Formula  Space group  Method  Remark  Bulk over shear modulus  Longitudinal sound speed [km/s]  Transverse sound speed [km/s]  Mean sound speed [km/s]  Debye temperature [K]  Minimum lattice thermal conductivity [W/(m K)]
ordered Hf₀.₇₅Zr₀.₂₅Se₂  R3̄m, No. 166  r2SCAN+rVV10  -  1.86  2.93  1.64  1.82  183  0.39
rhodium aluminum germanide RhAl₄Ge  I4₁/amd, No. 141  r²SCAN  metallic, and in good metals electrons carry most of the heat  1.94  6.29  3.48  3.87  444  1.1
CeCoC2  Cc  r²SCAN  metallic, and in good metals electrons carry most of the heat  1.83  6.00  3.37  3.75  478  1.3
C₁₃H₉ClOS  P2₁, No. 4  r2SCAN+rVV10  -  2.34  3.43  1.79  2.00  270  0.80
LiYbS2  R-3m  r²SCAN  -  1.73  4.18  2.39  2.65  293  0.68
CaZrIr4Si4  P4/mmm  r²SCAN  metallic, and in good metals electrons carry most of the heat  1.72  5.62  3.22  3.57  422  1.1
barium gallium germanide BaGaGe  P6₃/mmc, No. 194  r²SCAN  metallic, and in good metals electrons carry most of the heat  1.23  4.14  2.59  2.85  280  0.56
Ca-Rh compound Ca₅Rh₂  C2/c, No. 15  r²SCAN  metallic, and in good metals electrons carry most of the heat  1.99  4.22  2.31  2.58  253  0.53
Co-Pt-Al compound Co₂PtAl₃  P4/mmm, No. 123  r²SCAN  metallic, and in good metals electrons carry most of the heat  1.89  6.02  3.35  3.73  479  1.3
hafnium nickel boride Hf₂Ni₂₁B₆  Fm3̄m, No. 225  r²SCAN  metallic, and in good metals electrons carry most of the heat  2.62  6.23  3.13  3.51  487  1.5
ordered VW₂.₅Mo₂.₅  C2/m, No. 12  r²SCAN  metallic, and in good metals electrons carry most of the heat  2.18  5.78  3.08  3.44  412  1.1
Nb-Fe-Ru compound Nb₄FeRu₅  C2/m, No. 12  r²SCAN  metallic, and in good metals electrons carry most of the heat  2.58  5.92  2.99  3.36  403  1.1
BaRh2SnP  I4mm  r²SCAN  metallic, and in good metals electrons carry most of the heat  1.77  4.19  2.38  2.65  278  0.62
indium gallium nitride InGa₂N₃  Cmc2₁, No. 36  r²SCAN  -  1.95  6.76  3.73  4.16  532  1.5
La3NiRh2InSn2  Amm2  r²SCAN  metallic, and in good metals electrons carry most of the heat  2.57  4.07  2.06  2.31  243  0.57
cubic double perovskite Sr2CdWO6  Fm-3m  r²SCAN  -  2.83  5.53  2.71  3.04  377  1.1
Sc6CP2S3  C2/m  r²SCAN  metallic, and in good metals electrons carry most of the heat  1.38  7.70  4.67  5.16  594  1.4
Ni2PtSn4  R-3m  r²SCAN  metallic, and in good metals electrons carry most of the heat  2.23  4.36  2.31  2.58  288  0.70
La-Zr-Fe compound La₂ZrFe₉  R3̄m, No. 166  r²SCAN  metallic, and in good metals electrons carry most of the heat  2.67  4.55  2.27  2.55  302  0.80
Ti-Fe-Ni-Ir compound TiFeNiIr  Pmmm, No. 47  r²SCAN  metallic, and in good metals electrons carry most of the heat  2.26  5.45  2.88  3.21  408  1.1
chromium arsenide Cr₃As  Pm3̄n, No. 223  r²SCAN  metallic, and in good metals electrons carry most of the heat  0.60  4.58  3.29  3.56  449  1.1
Ni-Pd-Zn compound NiPdZn₂  P4/mmm, No. 123  r²SCAN  metallic, and in good metals electrons carry most of the heat  2.80  5.03  2.48  2.78  354  1.0
Zn2FeV3O8  R-3m  r2SCAN+U  -  2.69  7.33  3.65  4.10  554  1.7
Na₃CoC₂O₆Cl  Fd3̄, No. 203  r2SCAN+U  -  1.79  5.91  3.34  3.72  469  1.3
Mo-Fe-Pt compound Mo₂FePt  P4/mmm, No. 123  r²SCAN  metallic, and in good metals electrons carry most of the heat  1.95  5.60  3.09  3.44  423  1.1
UAsTe  P4/nmm, No. 129  r2SCAN+rVV10  metallic, and in good metals electrons carry most of the heat  1.74  3.72  2.12  2.36  238  0.51
BaWN3  C2/m  r²SCAN  -  2.68  4.88  2.44  2.73  317  0.82
Y2Pt6Ge  P-3m1  r²SCAN  metallic, and in good metals electrons carry most of the heat  3.84  4.04  1.78  2.01  228  0.62
Bi₃La₆As₂Te  C2/m, No. 12  r2SCAN+rVV10  metallic, and in good metals electrons carry most of the heat  1.73  3.86  2.21  2.45  227  0.44
Mg-Ni-Ga compound Mg₂NiGa  P6₃/mmc, No. 194  r²SCAN  metallic, and in good metals electrons carry most of the heat  1.58  5.61  3.28  3.64  426  1.0
Ba-Mg-Zn compound BaMg₄Zn  Pmma, No. 51  r²SCAN  metallic, and in good metals electrons carry most of the heat  1.87  4.03  2.25  2.51  248  0.52
LaAg2GeSi  I4mm  r²SCAN  metallic, and in good metals electrons carry most of the heat  1.73  4.69  2.68  2.98  325  0.75